Computed values

Crystal; Symmetry; Case; Theory; Remark; Work function Φ [eV]
η2-AlCu; -; (100) slab, thickness t = 15.9 Å; DFT-r2SCAN; -; 4.0
AsAuBiBr; R3m; 2D sheet, 2-layer; PBE+D3(BJ); doubtful; 5.4